| Crystal | Case | Method | Migration barrier (in all three dimensions) [eV] |
|---|---|---|---|
| Si | Cr migration by the interstitial mechanism, diamond-cubic, charge +1, unpaired electrons: 5 | RPA+ on r2SCAN's orbitals | 0.78 |